DFT results

formula; symmetry; method; E_form [eV per atom]
HfW7; P4/mmm; r2SCAN; 0.01
tetragonal ZnTi3N; P4/mbm; r2SCAN; -0.98
monoclinic CrBF5; C2/c; r²SCAN+U; -2.91
tetragonal SrTe3O8; P4_2/m; r2SCAN; -1.53
tetragonal Ni5Ge; P4/mmm; r2SCAN; -0.13
tetragonal AgPt7Sb2; I4/mmm; r2SCAN; -0.20
cubic In2Tb6C; Fm-3m; r2SCAN; -0.54
cubic BiIn7; Fm-3m; r2SCAN; 0.03
orthorhombic Cd2K2Ge2O7; C222_1; PBE0; -1.61
orthorhombic VGaO4; Cmcm; HSE06; -2.20
trigonal Mg2SrP2; P-3m1; r2SCAN; -1.16
orthorhombic ZnSrO2; Pnma; r²SCAN+rVV10; -2.38
cubic MgLu2S4; Fd-3m; r²SCAN0; -2.25
tetragonal Ti2SrRaO6; I4mm; HSE06; -3.16
tetragonal SnInCuSe4; I-4; r2SCAN; -0.50
monoclinic ZnS2C2N2; C2/m; r2SCAN; 0.04
orthorhombic LuLaO3; -; r2SCAN; -3.78
BaCuSn2; Cmcm; r2SCAN; -0.50
hexagonal ZnPdDy; P-62m; r2SCAN; -0.79
Sr2Ti6O13; C2/m; r²SCAN+U; -3.33
monoclinic Li2SnO3; C2/c; r²SCANh; -2.06
antiperovskite Ba3SnO; Pm-3m; r²SCAN+rVV10; -1.67
tetragonal Ni15Fe4Ti; P4/mmm; r2SCAN; -0.18
tetragonal PbOsSc2; P4/mmm; r2SCAN; -0.52
hexagonal CrScC2; P6_3/mmc; r2SCAN; -0.38
ScAlO3 perovskite; Pnma; r2SCAN; -3.57
rhombohedral CdPt2Mg4; R-3m; r2SCAN; -0.64
trigonal La2GeCl2; P-3m1; r²SCAN+rVV10; -2.02
PrPd4Ag; P4/mmm; r2SCAN; -0.52
orthorhombic HfRbF5; Cmce; r2SCAN; -3.86
hexagonal In9Co2Sr; P6/mmm; PBEsol; -0.16
triclinic ZnCu2SiSe2S2; P1; HSE06; -0.62